When the aqueous cleavage of the Si-N bond of Si(NH2)F2-NHSiH3 (a cluster model of silicon nitride) by water (helped by H3PO4) (3 further explicit waters, etchant at 1 mol/L, associative path) is calculated with ωB97M-V/SMD//B3LYP-D4 (remark: this method missed its lab check), the electronic energy of the sixth intermediate relative to the separated reactants (adduct) is -134.3 kJ/mol, the electronic energy of the seventh transition state relative to the separated reactants (H transfer) is -131.2 kJ/mol, the electronic energy of the seventh intermediate relative to the separated reactants (adduct) is -138.7 kJ/mol, the electronic energy of the eighth transition state relative to the separated reactants (Si-N breaks) is -87.2 kJ/mol and the electronic energy of the product complex relative to the separated reactants is -143.2 kJ/mol.
When the Si–N bond-breaking reaction between HF and Si(NH₂)₂(OH)-NHSiH₃ (silicon nitride in the cluster approximation) under aqueous conditions (3 additional explicit water molecules, 1 M etchant, associative mechanism) is calculated with ωB97M-V/SMD//B3LYP-D4 (remark: this method missed its lab check), the electronic energy of the sixth intermediate relative to the separated reactants (adduct) is -94.8 kJ/mol, the electronic energy of the seventh transition state relative to the separated reactants (Si-N breaks) is -88.2 kJ/mol and the electronic energy of the product complex relative to the separated reactants is -167.9 kJ/mol.
We ran ωB97M-V/SMD//B3LYP-D4 on the combined attack of HF(aq) and H₃O⁺(aq) that cleaves the Si–N bond in silicon nitride modeled as the cluster Si(NH₂)₃-NHSi(OH)₃ (associative route in 1 M pre-associated etchant with 3 extra explicit solvent waters) (remark: this method missed its lab check) and found that its electronic energy of the sixth intermediate relative to the separated reactants (adduct) is -253.6 kJ/mol, its electronic energy of the seventh transition state relative to the separated reactants (H transfer) is -223.1 kJ/mol, its electronic energy of the seventh intermediate relative to the separated reactants (adduct) is -225.8 kJ/mol, its electronic energy of the eighth transition state relative to the separated reactants (Si-N breaks) is -203.2 kJ/mol and its electronic energy of the product complex relative to the separated reactants is -286.2 kJ/mol.
When aqueous-phase Si–N bond cleavage by H2O in the silicon nitride model cluster Si(NH₂)₂F-N(SiH₃)₂ (associative mechanism, in pure water, 3 extra water molecules treated explicitly) is calculated with ωB97M-V/SMD//B3LYP-D4 (remark: this method missed its lab check), the electronic energy of the sixth intermediate relative to the separated reactants (adduct) is -62.0 kJ/mol, the electronic energy of the seventh transition state relative to the separated reactants (Si-N breaks) is -53.9 kJ/mol and the electronic energy of the product complex relative to the separated reactants is -114.0 kJ/mol.
We ran ωB97M-V/SMD//B3LYP-D4 on Ge–O bond cleavage in GeCl₃-OGeH₃ (a cluster model of GeO₂) by H₂O₂ in aqueous solution with the reagent's O–O bond left intact (3 additional explicit water molecules, 1 M etchant, associative mechanism) (remark: this method missed its lab check) and found that its electronic energy of the sixth intermediate relative to the separated reactants (adduct) is -39.3 kJ/mol, its electronic energy of the seventh transition state relative to the separated reactants (Ge-O breaks) is -8.3 kJ/mol and its electronic energy of the product complex relative to the separated reactants is -22.9 kJ/mol.
We ran ωB97M-V/SMD//B3LYP-D4 on the aqueous cleavage of the Si-N bond of Si(NH2)2F-NHSiH3 (a cluster model of silicon nitride) by water (helped by NH4⁺) (3 additional explicit water molecules, 1 M etchant, associative mechanism) (remark: this method missed its lab check) and found that its electronic energy of the sixth intermediate relative to the separated reactants (adduct) is -128.7 kJ/mol, its electronic energy of the seventh transition state relative to the separated reactants (Si-N breaks) is -93.1 kJ/mol and its electronic energy of the product complex relative to the separated reactants is -147.8 kJ/mol.